formula  space group  system  theory  result
F2ORu  P6/mmm  -  r2SCAN  maximum local magnetic moment 0.56 Bohr magnetons; saturation magnetization 0.00 T; energy by which FM order is favored over the best competing order -54 meV per magnetic atom
BCa6H3Mn8Na2O45Si15  P1  -  r²SCAN+U  shear modulus 49 GPa; Young modulus 125 GPa
ErRh2Si3  P6/mmm  (21-31) surface  PBEsol  surface energy γ 1.5 J/m^2
LiO6WYYb  P21  -  r2SCAN  cell volume per atom 11 Å³ per atom